Computed values

According to r2SCAN+rVV10, a dilute Mn solute in Bi8Se9 [R-3m] (remark: it replaces Bi; with a chemical potential of 0.0 eV for the replaced atom) has a heat of solution with respect to the pure elemental solute of -0.94 eV. According to DFT-r2SCAN, an isolated P solute atom in LuPt2Si [Pnma] (remark: it replaces Si; with a chemical potential of -1.17 eV for the replaced atom) has a heat of solution with respect to the pure elemental solute of -0.79 eV. According to DFT-r2SCAN, a dilute N solute on S's site in Co8RhS8 [Fm-3m] (remark: with a chemical potential of -1.02 eV for the replaced atom) has a heat of solution with respect to the pure elemental solute of 0.51 eV. At the DFT-r2SCAN level, an isolated P solute atom in WGe2 [Pnma] (remark: it replaces Ge; with a chemical potential of 0.0 eV for the replaced atom) shows a heat of solution with respect to the pure elemental solute of -0.42 eV. At the DFT-r2SCAN level, a dilute Te solute in Ru9Zn7Sb8 [Fm-3m] (remark: it replaces Sb; with a chemical potential of -0.47 eV for the replaced atom) shows a heat of solution with respect to the pure elemental solute of -0.50 eV. At the DFT-r2SCAN level, a dilute Nb solute on Ta's site in theta-TaN [P-6m2] (remark: with a chemical potential of -1.59 eV for the replaced atom) shows a heat of solution with respect to the pure elemental solute of -1.60 eV. At the DFT-r2SCAN level, an isolated Nb solute atom in fluorite-type NiSi2 (remark: it replaces Si; with a chemical potential of -0.1 eV for the replaced atom) shows a heat of solution with respect to the pure elemental solute of 0.45 eV. According to DFT-r2SCAN, a dilute Cu solute in Eu2Mn5Al12 [R-3m] (remark: it replaces Mn; with a chemical potential of -0.49 eV for the replaced atom) has a heat of solution with respect to the pure elemental solute of -0.32 eV. At the DFT-r2SCAN level, an isolated Pd solute atom in LaNi2Al3 [Cmcm] (remark: it replaces Ni; with a chemical potential of -0.86 eV for the replaced atom) shows a heat of solution with respect to the pure elemental solute of -1.32 eV. At the DFT-r2SCAN level, an isolated Si solute atom in orthorhombic SrRuO3 (remark: it replaces Ru; with a chemical potential of -1.27 eV for the replaced atom) shows a heat of solution with respect to the pure elemental solute of -5.57 eV. At the DFT-r2SCAN level, a dilute Al solute in Co3B [Pnma] (remark: it replaces Co; with a chemical potential of 0.0 eV for the replaced atom) shows a heat of solution with respect to the pure elemental solute of -0.64 eV. At the DFT-r2SCAN level, a dilute Mo solute in Ag [Fm-3m] (remark: it replaces Ag) shows a heat of solution with respect to the pure elemental solute of 2.50 eV, a ΔH_sol at saturation of 2.50 eV, a volume change ΔV of 1.6 Å³ per solute atom, a solute magnetic moment of 2.7 μ_B and a strongest impurity–vacancy binding energy (vacancy on a neighbouring site) of -0.09 eV. According to DFT-r2SCAN, an isolated Al solute atom in Ni3Sn-type Mn3Sn (remark: it replaces Sn; with a chemical potential of -0.16 eV for the replaced atom) has a heat of solution with respect to the pure elemental solute of -0.43 eV. At the DFT-r2SCAN level, an isolated Cu solute atom in FePd2 [I4/mmm] (remark: it replaces Fe; with a chemical potential of -0.19 eV for the replaced atom) shows a heat of solution with respect to the pure elemental solute of -0.14 eV. At the DFT-r2SCAN level, an isolated Au solute atom in Sr2Bi2Ti2OF2 [I4/mmm] (remark: it replaces O; with a chemical potential of -5.67 eV for the replaced atom) shows a heat of solution with respect to the pure elemental solute of -0.37 eV. According to DFT-r2SCAN, an isolated Mo solute atom in Hf2Ga3 [Fdd2] (remark: it replaces Hf; with a chemical potential of -1.1 eV for the replaced atom) has a heat of solution with respect to the pure elemental solute of 0.08 eV. According to DFT-r2SCAN, an isolated Zn solute atom in TiGeSi [C2/c] (remark: it replaces Si; with a chemical potential of -0.27 eV for the replaced atom) has a heat of solution with respect to the pure elemental solute of 0.46 eV. At the DFT-r2SCAN level, an isolated Ba solute atom in alpha-MoSi2 [I4/mmm] (remark: it replaces Si; with a chemical potential of -0.55 eV for the replaced atom) shows a heat of solution with respect to the pure elemental solute of 6.64 eV. According to DFT-r2SCAN, an isolated Mo solute atom in MnFe6Ga6 [Immm] (remark: it replaces Mn; with a chemical potential of -0.52 eV for the replaced atom) has a heat of solution with respect to the pure elemental solute of 0.19 eV. At the DFT-r2SCAN level, a dilute S solute in AlTi7N8 [Fm-3m] (remark: it replaces N; with a chemical potential of -2.84 eV for the replaced atom) shows a heat of solution with respect to the pure elemental solute of 0.36 eV. According to DFT-r2SCAN, a dilute La-on-Cr substitution in Cr6CN2 [P-31m] (remark: with a chemical potential of 0.0 eV for the replaced atom) has a heat of solution with respect to the pure elemental solute of 2.99 eV. According to DFT-r2SCAN, an isolated In solute atom in Mn [I-43m] (remark: it replaces Mn) has a heat of solution with respect to the pure elemental solute of -0.17 eV and a volume change ΔV of 4.2 Å³ per solute atom. At the DFT-r2SCAN level, a dilute Mn solute in SrCuSn2 [Cmcm] (remark: it replaces Cu; with a chemical potential of -0.06 eV for the replaced atom) shows a heat of solution with respect to the pure elemental solute of 0.20 eV. According to r2SCAN+rVV10, a dilute Mn solute in PtTe [R-3m] (remark: it replaces Pt; with a chemical potential of -0.08 eV for the replaced atom) has a heat of solution with respect to the pure elemental solute of 0.17 eV.